Calculated properties

[HSE06 hybrid DFT] In₂RuVO₈ in P2/c: calculated min. direct gap = 2.27 eV
[r2SCAN+rVV10] NaBaSb in P-62m: magnetic moment = 0.0 μB per atom
[r2SCAN meta-GGA] MgHfZn₂ in P4/mmm: ΔEf = -0.2 eV atom⁻¹
[r2SCAN+U] Bi₄Fe₂O₉ in P-42₁c: ΔEf = -1.4 eV atom⁻¹
[r2SCAN meta-GGA] LaIn3O6 in P21/m: mean atomic volume = 13 Å³/atom
[r2SCAN meta-GGA] HfMo₃O₆ in P-1 (remark: the magnetic order is undecided): max. atomic moment = 0.09 μB, μ0M = 0.02 T, unsigned degree of spin polarisation at EF = 6 %, lowest energy among non-FM spin configurations, referenced to FM = 1 meV per magnetic atom
[HSE06 hybrid DFT] BaRu₂O₆ in P-31m: magnetic moment = 0.0 μB per atom
[GW (G₀W₀@r2SCAN)] Li₂TiF₆ in P4₂/mnm: calculated band-gap energy = 9.0 eV
[r2SCAN+D4] S₆O₁₈ in R-3: density = 2.35 g/cc, energy relative to competing phases = 17 meV atom⁻¹ [experiment: S6O18 (phase not stated): density 2.29 g/cm³ (298 K)]
[r2SCAN+rVV10] NbVS₃ in P312 (remark: the magnetic order is undecided): max. atomic moment = 1.76 μB, μ0M = 0.00 T, unsigned degree of spin polarisation at EF = 0.00 %
[r2SCAN+D4] rhombohedral Sb in R-3m: density = 6.56 g/cc, energy relative to competing phases = 3 meV atom⁻¹, Fermi-level density of states = 0.07 per eV per atom [experiment: density 6.7 g/cm³ (cast)]
[r2SCAN+rVV10] ZnGe₃Sb₂ in Pmma: K0 = 59 GPa
[r2SCAN+rVV10] ZnSnSbAs in R3m: magnetic moment = 0.0 μB per atom
[r2SCAN+rVV10] Zn2Sb2S5 in Pm: magnetic moment = 0.0 μB per atom
[r2SCAN meta-GGA] Hf₃O₄ in C2/c: ΔEf = -3.2 eV atom⁻¹
[r2SCAN meta-GGA] SrLa₃SbSe₄ in C2/c: magnetic moment = 0.0 μB per atom